DFT results

r2SCAN gives the crystalline Zr3MoN4/Al2O3 interface, with 4.5 interfacial O atoms per nm² (remark: a learned potential made the glass) a work function of the parted electrode of 5.032 eV.

r2SCAN gives the Cr3Ag/Al2O3 interface (remark: a learned potential made the glass) a work function of the parted electrode of 3.936 eV and a unrelaxed work of separation of 0.918 J/m².

r2SCAN gives the largely disordered AlNi/ZrO2 interface, with 4.5 interfacial O atoms per nm² (remark: a learned potential made the glass) a work function of the parted electrode of 5.108 eV.

r2SCAN gives the crystalline TaTiN2/HfO2 interface, with 4.5 interfacial O atoms per nm² (remark: a learned potential made the glass) a work function of the parted electrode of 6.129 eV.

r2SCAN predicts that the ReZr/HfO2 interface (remark: a learned potential made the glass) has a work function of the parted electrode of 3.350 eV and a unrelaxed work of separation of 3.464 J/m².

r2SCAN predicts that crystalline VZrC2 on amorphous Al2O3 with 7 O/nm² between them (remark: a learned potential made the glass) has a work function of the parted electrode of 4.782 eV.

r2SCAN gives the largely disordered BePb/HfSiO4 interface, with 7 interfacial O atoms per nm² (remark: a learned potential made the glass) a work function of the parted electrode of 4.437 eV.

r2SCAN gives the crystalline Nb3TiN4/HfO2 interface, with 4.5 interfacial O atoms per nm² (remark: a learned potential made the glass) a work function of the parted electrode of 6.369 eV.

r2SCAN gives the crystalline Mo3HfC4/HfO2 interface, with 2 interfacial O atoms per nm² (remark: a learned potential made the glass) a work function of the parted electrode of 4.938 eV and a unrelaxed work of separation of 3.165 J/m².

r2SCAN gives the crystalline TiAlN2/Al2O3 interface, with 2 interfacial O atoms per nm² (remark: a learned potential made the glass) a work function of the parted electrode of 4.602 eV and a unrelaxed work of separation of 3.813 J/m².

r2SCAN gives the BeTc/HfO2 interface (remark: a learned potential made the glass) a work function of the parted electrode of 4.216 eV and a unrelaxed work of separation of 3.220 J/m².

r2SCAN gives the crystalline Os/HfSiO4 interface, with 4.5 interfacial O atoms per nm² (remark: a learned potential made the glass) a work function of the parted electrode of 5.710 eV and a unrelaxed work of separation of 0.828 J/m².

r2SCAN gives the crystalline TiWC2/HfO2 interface, with 2 interfacial O atoms per nm² (remark: a learned potential made the glass) a work function of the parted electrode of 5.148 eV and a unrelaxed work of separation of 3.314 J/m².

r2SCAN predicts that the Ni3Mn/HfO2 interface (remark: a learned potential made the glass) has a work function of the parted electrode of 4.315 eV and a unrelaxed work of separation of 1.964 J/m².

r2SCAN gives the crystalline Nb3MoC4/HfO2 interface, with 7 interfacial O atoms per nm² (remark: a learned potential made the glass) a work function of the parted electrode of 5.417 eV.

r2SCAN gives the crystalline VC/Al2O3 interface (remark: a learned potential made the glass) a work function of the parted electrode of 4.307 eV and a unrelaxed work of separation of 0.900 J/m².

r2SCAN predicts that largely disordered BeNi on amorphous Al2O3 with 4.5 O/nm² between them (remark: a learned potential made the glass) has a work function of the parted electrode of 4.915 eV.

r2SCAN gives the crystalline Pd3Ir/HfO2 interface, with 4.5 interfacial O atoms per nm² (remark: a learned potential made the glass) a work function of the parted electrode of 6.108 eV and a unrelaxed work of separation of 2.012 J/m².

r2SCAN gives the In3La/Al2O3 interface (remark: a learned potential made the glass) a work function of the parted electrode of 3.105 eV and a unrelaxed work of separation of 1.199 J/m².

r2SCAN gives Cr3Cu on amorphous Al2O3 (remark: a learned potential made the glass) a work function of the parted electrode of 4.111 eV and a unrelaxed work of separation of 1.748 J/m².

r2SCAN gives the largely disordered MgPt/Al2O3 interface, with 4.5 interfacial O atoms per nm² (remark: a learned potential made the glass) a work function of the parted electrode of 3.900 eV.

r2SCAN predicts that crystalline Pt3Hf on amorphous HfO2 with 7 O/nm² between them (remark: a learned potential made the glass) has a work function of the parted electrode of 5.441 eV and a unrelaxed work of separation of 3.897 J/m².

r2SCAN gives the crystalline Ru3Os/Al2O3 interface, with 4.5 interfacial O atoms per nm² (remark: a learned potential made the glass) a work function of the parted electrode of 5.672 eV and a unrelaxed work of separation of 1.480 J/m².

r2SCAN gives Ru3Co on amorphous HfO2 (remark: a learned potential made the glass) a work function of the parted electrode of 4.520 eV and a unrelaxed work of separation of 1.974 J/m².

r2SCAN predicts that largely disordered PdZr on amorphous ZrO2 with 7 O/nm² between them (remark: a learned potential made the glass) has a work function of the parted electrode of 4.356 eV.

r2SCAN gives largely disordered AuSc on amorphous HfO2 with 4.5 O/nm² between them (remark: a learned potential made the glass) a work function of the parted electrode of 3.645 eV.

r2SCAN gives the crystalline Nb3Re/HfO2 interface, with 4.5 interfacial O atoms per nm² (remark: a learned potential made the glass) a work function of the parted electrode of 5.178 eV and a unrelaxed work of separation of 3.651 J/m².

r2SCAN predicts that the Bi3Tl/HfO2 interface (remark: a learned potential made the glass) has a work function of the parted electrode of 3.684 eV and a unrelaxed work of separation of 0.329 J/m².

r2SCAN gives the largely disordered Y3Ta/HfO2 interface, with 4.5 interfacial O atoms per nm² (remark: a learned potential made the glass) a work function of the parted electrode of 3.142 eV.

r2SCAN gives crystalline PtV on amorphous Al2O3 (remark: a learned potential made the glass) a work function of the parted electrode of 4.562 eV and a unrelaxed work of separation of 2.838 J/m².

r2SCAN gives crystalline Ni3Al on amorphous HfO2 with 7 O/nm² between them (remark: a learned potential made the glass) a work function of the parted electrode of 5.473 eV and a unrelaxed work of separation of 3.806 J/m².

r2SCAN gives the crystalline ScWN2/ZrO2 interface, with 4.5 interfacial O atoms per nm² (remark: a learned potential made the glass) a work function of the parted electrode of 5.457 eV.